First-principles data

compound  space group  system  method  remark  result
Cs2LiMnO4  Cmc21  Fe substituting for Mn, 1 in 4  r²SCAN+rVV10  -  net spin moment of the cell 9 μB; largest spin moment on one atom 2.161 μB
VSnPt₂Se₈  #10  substitutional lead on the tin site, sublattice concentration 1/4  HSE12s  doubtful: the cells may differ in a second way, such as a distortion that only some of them made, so their differences needn't come from the stated change  net spin moment of the cell 6.359 μB; largest spin moment on one atom 1.839 μB
tantalum monophosphide  #109  substitutional manganese on the tantalum site, dopant: Mn, 25%  DFT (r2SCAN)  doubtful: the moment doesn't fit the electron count, so bands are partly filled on this k-mesh  net spin moment of the cell 2.222 μB; largest spin moment on one atom 3.251 μB
In₅P₂Sb₃  #8  neutral missing phosphorus atom (site 1 of 2), calculated in a cell of 40 atoms  DFT (LDA)  doubtful  net spin moment of the cell 0.011 μB; largest spin moment on one atom 0.001 μB
ilmenite-type nickel titanium trioxide  -  substitutional magnesium on the nickel site, sublattice concentration 1/8  r²SCAN+rVV10  not the ground state  net spin moment of the cell 14 μB; largest spin moment on one atom 1.660 μB
delafossite YCuO2  R-3m  Sn substituting for Y, 1 in 7  OFR2  -  net spin moment of the cell 1 μB; largest spin moment on one atom 0.309 μB
Sr₂Bi₂O₂S₃  #12  substitutional phosphorus on the oxygen site, sublattice concentration 1/6  TASK  -  net spin moment of the cell 1.002 μB; largest spin moment on one atom 0.387 μB
Ga2Al3N5  Imm2  Cd substituting for Al (site 2 of 2), 1 in 15  optB86b-vdW  -  net spin moment of the cell 0.964 μB; largest spin moment on one atom 0.113 μB
Hg₃ZrSe₂Cl₆  #14  neutral missing mercury atom (site 1 of 2), calculated in a cell of 24 atoms  r²SCAN+D3(BJ)  -  net spin moment of the cell 2 μB; largest spin moment on one atom 0.602 μB
La₂NiGaO₆  #12  neutral missing oxygen atom (site 1 of 2), calculated in a cell of 40 atoms  DFT (r2SCAN)  doubtful: the cell isn't fully relaxed  net spin moment of the cell 6 μB; largest spin moment on one atom 1.568 μB
double perovskite Ba2YSbO6  Fm-3m  Sn substituting for Sb, 1 in 4  r²SCAN+rVV10  doubtful  net spin moment of the cell 0.330 μB; largest spin moment on one atom 0.030 μB
KScSeTe  R3m  neutral Te vacancy, 28-atom cell  DFT (PBEsol)  doubtful: the moment doesn't fit the electron count, so bands are partly filled on this k-mesh  net spin moment of the cell 1.171 μB; largest spin moment on one atom 0.114 μB
MgZn7S7Se  P3m1  neutral Zn vacancy (site 2 of 7), 48-atom cell  DFT (LDA)  doubtful: the moment doesn't fit the electron count, so bands are partly filled on this k-mesh  net spin moment of the cell 0.625 μB; largest spin moment on one atom 0.082 μB
KB₂SbO₆  #148  substitutional titanium on the antimony site, sublattice concentration 1/4  rMS-RPBEl  -  net spin moment of the cell 0.999 μB; largest spin moment on one atom 0.110 μB
Hf₃Ge₃N₈  #5  substitutional gallium on the germanium site (site 1 of 2), sublattice concentration 1/6  BEEF-vdW  -  net spin moment of the cell 0.999 μB; largest spin moment on one atom 0.158 μB
LiSr4B3N6  Im-3m  neutral B vacancy, 28-atom cell  DFT (PBEsol)  -  net spin moment of the cell 1 μB; largest spin moment on one atom 0.199 μB
InAl₄N₅  #44  neutral missing nitrogen atom (next to 3 Al and 1 In), calculated in a cell of 50 atoms  DFT (r2SCAN)  -  net spin moment of the cell 1 μB; largest spin moment on one atom 0.070 μB
CdGa₅Al₅O₁₆  #8  neutral missing gallium atom (site 1 of 4), calculated in a cell of 27 atoms  PBEsol+SOC  -  net spin moment of the cell 2.999 μB; largest spin moment on one atom 0.459 μB; largest orbital moment on one atom, in size 0.005 μB
HfTiI₆  #162  neutral argon interstitial defect, calculated in a cell of 24 atoms  HISS  doubtful: the cells may differ in a second way, such as a distortion that only some of them made, so their differences needn't come from the stated change  net spin moment of the cell 6 μB; largest spin moment on one atom 1.632 μB
silicon(IV) oxide  #58  substitutional nitrogen on the oxygen site (site 1 of 3), dopant: N, 6.25%  DFT (PBEsol)  -  net spin moment of the cell 1 μB; largest spin moment on one atom 0.565 μB
Zn₇SSe₆  #44  neutral missing zinc atom (site 3 of 4), calculated in a cell of 28 atoms  DFT (LDA)  doubtful  net spin moment of the cell 0.197 μB; largest spin moment on one atom 0.090 μB
wolframite indium orthoniobate  -  substitutional copper on the indium site, dopant: Cu, 25%  mBJ  -  net spin moment of the cell 2 μB; largest spin moment on one atom 1.125 μB
Ag2WSe4  -  Nb substituting for W in a sheet, 1 in 4  DFT (r2SCAN)  doubtful  net spin moment of the cell 0.500 μB; largest spin moment on one atom 0.054 μB
CuHgSI  Pna21  neutral Cu-on-S antisite, 32-atom cell  DFT (r2SCAN)  -  net spin moment of the cell 1 μB; largest spin moment on one atom 0.095 μB